{"formula": "YTiIr2Al", "sg": "I-4m2", "case": "(100) surface plane, slab thickness = 4.0 Å", "xc": "SOGGA", "remark": "doubtful", "electronic DOS in a window of about ±0.2 eV centered on the Fermi energy [states/eV per atom]": 0.764}
{"formula": "Sc4IrCu2Zn", "sg": "R-3m", "case": "neutral scandium-site vacancy (VSc) (8-fold site), 32-site supercell", "xc": "r2SCAN+SOC", "electronic DOS in a window of about ±0.4 eV centered on the Fermi energy [states/eV per atom]": 0.639}
{"formula": "Mg2CdZn2Se5", "sg": "Imm2", "case": "(100) surface plane, slab thickness = 4.1 Å", "xc": "r²SCAN", "surface formation energy [J/m2]": 0.37}
{"formula": "Ta3Nb2VC6", "sg": "C2/m", "case": "(010) surface plane, slab thickness = 14.0 Å", "xc": "HSE", "theoretical band gap [eV]": 0.00}